HSE06 predicts that Al3AsSb2 (space group I-4m2, No. 119) (uniaxially strained by +1.5% along [001]) has a calculated E_gap of 1.59 eV. HSE06 predicts that TaNb3CN (space group Cm, No. 8) (with the lattice vectors of TaMo3CN) has a calculated E_gap of 0.00 eV.